Simulation summary

Q: What does HSE06+SOC give for holes in Mg6TiO8 [Fm-3m]?
A: The thermoelectric power (TEP) at 600 K with doping of 1e+18 per cubic centimetre is 849 uV/K, the thermoelectric power (TEP) at 600 K with doping of 1e+19 per cubic centimetre is 651 uV/K, the thermoelectric power (TEP) at 600 K with doping of 1e+20 per cubic centimetre is 452 uV/K and the thermoelectric power (TEP) at 600 K with doping of 1e+21 per cubic centimetre is 254 uV/K.

Q: What does r2SCAN meta-GGA give for Ruddlesden-Popper Ba2ZrO4 [I4/mmm]?
A: The sum of the 0 K compliance matrix elements S11 and S12 is 4.32 1/TPa, the s13(0 K) is -1.54 1/TPa and the s33(0 K) is 6.30 1/TPa.

Task: estimate the r2SCAN+U result for spinel ZnCr2O4 (at 600 K).
Answer: frequency at 50% cumulative lattice thermal conductivity 78 1/cm and frequency at 90% cumulative lattice thermal conductivity 238 1/cm

Task: estimate the HSE06+SOC result for electrons in the conduction band of tetragonal Zn3P2S8 [P-4n2, No. 118].
Answer: thermoelectric power (TEP) at 600 K with doping of 1e+18 per cubic centimetre -614 uV/K, thermoelectric power (TEP) at 600 K with doping of 1e+19 per cubic centimetre -416 uV/K, thermoelectric power (TEP) at 600 K with doping of 1e+20 per cubic centimetre -223 uV/K and thermoelectric power (TEP) at 600 K with doping of 1e+21 per cubic centimetre -68 uV/K

Q: What does r2SCAN+SOC give for holes in PbZrO3 [P4mm]?
A: The peak τ-scaled power factor σS²/τ at 600 K under the constraint abs(S) ≥ 100 μV K⁻¹ is 23 ×10¹⁰ W/(m K² s).

Q: What does r2SCAN meta-GGA give for monoclinic SbO(AsO4) [C2/c, No. 15] (at 600 K)?
A: The third-order anharmonic force in classically sampled thermal configurations as a percent of the harmonic force is 21, the four-phonon percentage of the total scattering rate of heat-carrying phonons is 26 and the coherence contribution to lattice thermal conductivity in percent is 11.

Task: estimate the r2SCAN meta-GGA result for monoclinic RuO(SO4) [C2/c, No. 15] (remark: without LO-TO splitting).
Answer: highest-frequency Γ mode without LO–TO splitting 1139 1/cm

Q: What does r2SCAN+SOC give for hole carriers in orthorhombic CaGe3S4 [Cmcm, No. 63] (remark: The undoped crystal's own electrons and holes change the coefficient by 10 μV/K or more up to 10¹⁸ per cm³ at 900 K, and the second set's often at heavier doping and lower temperature too. Those values hang on the gap, and on giving electrons and holes the same relaxation time. r2SCAN usually makes a gap too narrow. HSE06 gives these bands a gap of 1.10 eV)?
A: The thermoelectric power (TEP) at 600 K with doping of 1e+18 per cubic centimetre is 399 uV/K, the thermoelectric power (TEP) at 600 K with doping of 1e+19 per cubic centimetre is 209 uV/K and the thermoelectric power (TEP) at 600 K with doping of 1e+20 per cubic centimetre is 73 uV/K.

Q: What does r2SCAN+rVV10 give for monoclinic CrPSe4 [C2/m, No. 12]?
A: The pressure shift rate of the highest-frequency vibrational mode is 1.7 cm-1/GPa, the Grüneisen parameter of the highest-frequency mode is 0.09, the minimum mode Grüneisen parameter for frequencies at or above 50 cm-1 is 0.05 and the bulk modulus B is 25 GPa.

Task: estimate the HSE06+SOC result for holes in RhV3O9 [C2/c].
Answer: thermoelectric power (TEP) at 300 K with doping of 1e+18 per cubic centimetre 718 uV/K, thermoelectric power (TEP) at 300 K with doping of 1e+19 per cubic centimetre 519 uV/K, thermoelectric power (TEP) at 300 K with doping of 1e+20 per cubic centimetre 321 uV/K and thermoelectric power (TEP) at 300 K with doping of 1e+21 per cubic centimetre 123 uV/K

Task: estimate the r2SCAN+rVV10 result for tetragonal Ba4SnTe5 [I4, No. 79].
Answer: u_rms of Ba along c at 298 K 0.121 Å, u_rms of Ba perpendicular to c at 298 K 0.120 Å, u_rms of Sn along c at 298 K 0.146 Å, u_rms of Sn perpendicular to c at 298 K 0.174 Å, u_rms of Te along c at 298 K 0.126 Å and u_rms of Te perpendicular to c at 298 K 0.124 Å

Task: estimate the r2SCAN+rVV10 and r2SCAN result for orthorhombic CuHg2AlTe4 [Pmn21, No. 31] (remark: signs depend on the cell's orientation).
Answer: piezoelectric coefficient d15 6.2 pC/N, piezoelectric coefficient d24 4.3 pC/N, piezoelectric coefficient d31 1.9 pC/N, piezoelectric coefficient d32 2.0 pC/N and piezoelectric coefficient d33 -2.3 pC/N

Task: estimate the r2SCAN+rVV10 result for Ba2HBr2F [P-4m2].
Answer: heat capacity per unit mass at constant volume and 298 K 0.283 J/(g K)

Task: estimate the HSE06+SOC result for hole carriers in tetragonal Ba2YO3F [P4/nmm, No. 129].
Answer: thermoelectric power (TEP) at 900 K with doping of 1e+18 per cubic centimetre 814 uV/K, thermoelectric power (TEP) at 900 K with doping of 1e+19 per cubic centimetre 616 uV/K, thermoelectric power (TEP) at 900 K with doping of 1e+20 per cubic centimetre 418 uV/K and thermoelectric power (TEP) at 900 K with doping of 1e+21 per cubic centimetre 228 uV/K

Q: What does r2SCAN meta-GGA give for La2ZnPtO6 [P21/c]?
A: The pressure shift rate of the highest-frequency vibrational mode is 6.5 cm-1/GPa, the Grüneisen parameter of the highest-frequency mode is 1.67, the minimum mode Grüneisen parameter for frequencies at or above 50 cm-1 is -0.95 and the bulk modulus B is 164 GPa.

Task: estimate the r2SCAN+U result for rhombohedral HfTiF6 [R-3m, No. 166].
Answer: average on-site force constant of Hf 500 N/m, average on-site force constant of Ti 217 N/m and average on-site force constant of F 124 N/m